Simulation summary

formula & symmetry & functional & calculated band gap [eV] \\
\hline
tetragonal ordered Mg0.5Cd0.5Te & P-4m2, #115 & DD-RSH-CAM with spin-orbit coupling & 2.6 \\
orthorhombic Al2 O4 Sn1 & Ama2, #40 & TASK & 5.2 \\
trigonal In2 Mg2 S5 & P-3m1, #164 & evGW0 & 2.9 \\
CuMg3O4 & I4/mmm & r2SCAN meta-GGA & 0.0 \\
hexagonal Mg2 O8 Sn3 & P6_3mc, #186 & HSE06 hybrid DFT & 4.0 \\
tetragonal Ga4 Ge1 S1 Sb2 & I-42m, #121 & HSE06 hybrid DFT & 0.8 \\
cubic ordered Ga0.25Al0.75P & P-43m, #215 & DD-RSH-CAM with spin-orbit coupling & 2.4 \\
monoclinic Sc2 Sn1 Te4 & C2/m, #12 & HSE06 hybrid DFT & 0.4 \\